## non-crystalline Ga-Zn oxide of metal composition Ga:Zn = 2:1, O atom (bonded to 2 Ga and 2 Zn; to 1 Ga and 2 Zn without the defect; 2.54 Å from the defect) at interstitial H (charge -1; as H on metal; nearest metals Ga at 1.6 Å, Zn at 2.5 Å, Zn at 3.0 Å, Zn at 3.1 Å and Zn at 3.2 Å)
HSE06 on r2SCAN geometries results
remark: such values missed their lab check; a learned potential made the glass; usually not the lowest form at this charge
quadrupole coupling C_Q of ¹⁷O: -3.58 MHz